crystal, space group, system, functional, remark, result, experimental value
Mg5P4Sr, P-3m1, -, MACE-MPA-0 (machine-learned potential), -, average volume per atom 21.3 Å^3/atom, -
ordered ZnSe0.375Te0.625, P3m1, "substitutional chlorine on the selenium site (site 3 of 3), substitution level 1/9", PBEsol, -, calculated highest occupied to lowest unoccupied eigenvalue gap 0.000 eV; calculated max. energy gap near EF 0.302 eV, -
V4Ni2P3, Amm2, "(010) surface, 15.7 Å film", r2SCAN, -, density of states within about 0.2 eV of the Fermi energy 0.740 states/eV per atom, -
MoO5V, P4/n, "substitutional gadolinium on the molybdenum site, substitution level 1/4", PBEsol, "doubtful: the average over energy may be far from the value at the Fermi level itself, and can even change the other way", density of states within about 0.4 eV of the Fermi energy 0.163 states/eV per atom, -
Al2O3, P63/mmc, "neutral aluminum vacancy (5-fold site), supercell size: 40 atoms", HSE06, -, calculated max. energy gap near EF 4.315 eV; calculated highest occupied to lowest unoccupied eigenvalue gap 0.000 eV; net magnetic moment of the simulation cell (spin only) 3 μ_B; maximum site-projected spin moment 0.459 μ_B, undoped Al2O3 (phase not stated): band gap 8.7 eV (approximate value)
Se9Ta2, P-1, "neutral selenium vacancy (site 7 of 9), supercell size: 44 atoms", HSE06+D3(BJ), -, calculated max. energy gap near EF 1.302 eV; calculated highest occupied to lowest unoccupied eigenvalue gap 1.302 eV, -
Cl6MoRb, R-3m, -, PBEsol, -, density of states within about 0.4 eV of the Fermi energy 0.516 states/eV per atom; spin polarization near the Fermi level 76.41 %; maximum site-projected spin moment 0.823 μ_B, -
Ba2GeP2, P21/c, "B substituting for Ge, 1 in 8", PBEsol, "doubtful: the moment doesn't fit the electron count, so bands are partly filled on this k-mesh", net magnetic moment of the simulation cell (spin only) 0.870 μ_B; maximum site-projected spin moment 0.058 μ_B, -
CCdN2, R-3m, "substitutional zirconium on the cadmium site, substitution level 1/8", r2SCAN, -, calculated max. energy gap near EF 2.608 eV; calculated highest occupied to lowest unoccupied eigenvalue gap 0.000 eV, -
Co3FeNi3, P63/m, -, PBEsol, -, average volume per atom 10.5 Å^3/atom, -
Hf3Si2, P4/mbm, -, HSE06, -, density of states within about 0.4 eV of the Fermi energy 0.503 states/eV per atom, -
Ni3Rb2S4(110) slab, Fmmm, 7.5 Å thick film, WC, -, vacuum work function 3.65 eV, -
tetragonal Si2Y, -, "substitutional vanadium on the yttrium site, substitution level 1/10", PBEsol, -, density of states within about 0.4 eV of the Fermi energy 0.462 states/eV per atom; spin polarization near the Fermi level 1.51 %; net magnetic moment of the simulation cell (spin only) 1.344 μ_B; maximum site-projected spin moment 1.089 μ_B, -
Ca2Pd6Sb3, P31m, "substitutional bismuth on the antimony site, substitution level 1/9", OFR2, -, substitutional energy 0.79 eV, -
Ga3Pt2Sc3, P-62m, -, r2SCAN+SOC, -, density of states within about 0.2 eV of the Fermi energy 0.488 states/eV per atom, -
Cu2LaO2Te2Y, P4mm, "neutral oxygen vacancy, supercell size: 32 atoms", PBE0, -, calculated max. energy gap near EF 1.690 eV; calculated highest occupied to lowest unoccupied eigenvalue gap 1.690 eV, -